First-principles data

trigonal WMo2O6 in P-31m, no. 162; r2SCANh; average volume per atom: 11 A^3/atom
monoclinic HfZrTa2O9 in Pm, no. 6; r²SCAN; average volume per atom: 14 A^3/atom